{"compound": "H at an interstitial site in amorphous In-Ga-Zn oxide (In:Ga:Zn = 10:1:1 at. ratio)", "system": "mean of the values at the individual sites", "method": "DFT-r2SCAN", "remark": "a learned potential made the glass; not checked against measurements; some of its traps are shallow in r2SCAN, and may ionise in a larger cell", "energy of a hydroxyl group with two neighbouring trapped electrons, referenced to the hydride (net charge -1) [eV]": -0.31}
{"compound": "interstitial H in amorphous Ga-Sn-O with an Ga/Sn atomic ratio of 1/1", "system": "mean of the values at the individual sites", "method": "HSE06 (relaxed in HSE06)", "remark": "a learned potential made the glass; not checked against measurements; some of its traps are shallow in r2SCAN, and may ionise in a larger cell", "energy of a hydroxyl group with two neighbouring trapped electrons, referenced to the hydride (net charge -1) [eV]": -1.16}